Calculated properties

With HISS, we obtain for MoHfGe (space group #62) ((100) in-plane biaxial strain of +3%) a theoretical bandgap energy of 0.00 eV.

Calculations on rock-salt CsF (-0.8% uniaxial strain parallel to [001]) with DFT-LDA yield a me* of 0.40 mₑ.

With SG4, we obtain for Mg2CdSnS4 (space group R3m) a me* of 0.30 mₑ.

Calculations on ZrAl2BaO6 (space group #164) with TM yield a me* of 1.67 mₑ.

With PET-MAD-S 1.6 (machine-learned potential), we obtain for ordered Zn0.5Hg0.5Se0.25Te0.75 (space group #156) (-2.4% biaxial strain parallel to (10-10), zero out-of-plane strain) (remark: without LO-TO splitting) a highest phonon wavenumber at q = 0 (without LO–TO splitting) of 204 cm-1.

Calculations on SnTi2 (space group #194) ((0001) in-plane biaxial strain of -1.5%) with HSE06 hybrid DFT (remark: without LO-TO splitting) yield a highest phonon wavenumber at q = 0 (without LO–TO splitting) of 294 cm-1.

With PET-OMat-S (machine-learned potential), we obtain for Heusler InPd2Mn (pressure: 5 GPa) a volume per atom of 15.9 Å³ per atom.

Calculations on Cd2SO (space group P-4m2) with RPA@r2SCAN (remark: doubtful: the cell and its end members may not have kept one structure) yield a ΔE_mix vs. F-43m CdS and F-43m CdO of 57.80 meV per atom.

With r2SCAN meta-GGA, we obtain for Sn3PtLa (space group #107) a density of 8.884 g/cm³, a ⟨dNN⟩ of 2.800 Å, a cell length a of 4.893 Å, a lattice constant c of 10.78 Å and a first-shell ⟨d⟩ at the Sn site of 2.875 Å.

With PET-OMat-S (machine-learned potential), we obtain for La2SnTe (space group R-3m) (remark: without LO-TO splitting) a highest phonon wavenumber at q = 0 (without LO–TO splitting) of 127 cm-1.

With mBEEF, we obtain for Pt4AlTa (space group #216) a formation energy per atom of -0.36 eV atom⁻¹.

With HSE06 hybrid DFT, we obtain for Al2In3N4As (space group #160) a theoretical bandgap energy of 0.00 eV.

With DFT-LDA, we obtain for IrRbAgKH6 (space group #216) a me* of 0.56 mₑ.

With rVV10, we obtain for NaBO2 (space group #15) a me* of 0.56 mₑ.

With TM, we obtain for NiAs-type ScTe (space group #194) (+3% strain along [11-20], no Poisson relaxation) a density of states within about 0.2 eV of the Fermi energy of 0.806 states/eV per atom and a uniaxial tensile stress (negative in compression) of 2.853 GPa.

With PBEsol on HSE06 bands + SOC, we obtain for RbLiZnS2 (space group I-4m2) a directionally averaged electron mobility at 300 K of 97.87 cm² V⁻¹ s⁻¹, a mobility of electrons within the basal plane at T = 300 K of 106.8 cm² V⁻¹ s⁻¹ and an electron mobility μe in the c direction at 300 K of 79.92 cm² V⁻¹ s⁻¹.